DFT results

reaction H2* + Cl* → HCl* + H* on Si-terminated ZrSi2(021) (axes c < a < b) | rev-vdW-DF2 | H–H separation in the transition state of the bond undergoing scission 0.87 Å | r(H···Cl) of the newly forming bond in the transition structure 1.77 Å | magnitude of the imaginary vibrational wavenumber at the saddle point, slab kept rigid 231 1/cm | q_Bader(ads) at the TS -0.69 e | ZPE difference between transition state and initial state -0.07 eV